Simulation summary

Crystal, Symmetry, Theory, Lattice constant a [Å], Lattice constant b [Å], Lattice constant c [Å], Density [g/cm³], Mean distance to the nearest neighbour [Å], Mean distance from C to its 2 nearest neighbours [Å]
LaCN2F, Cmcm, DFT-r2SCAN, 3.877, 8.735, 7.840, 4.952, 1.765, 1.221